Computed values

NaLiSiH$_{6}$ (P312), neutral antisite sodium on the lithium sublattice, simulation box of 72 atoms
functional: optB88-vdW
computed widest gap near the Fermi level: 2.531 eV
computed gap between filled and empty levels: 2.531 eV

WMoSSe3 (Pmm2)
functional: DD-PBE0
computed widest gap near the Fermi level: 1.279 eV
computed gap between filled and empty levels: 1.279 eV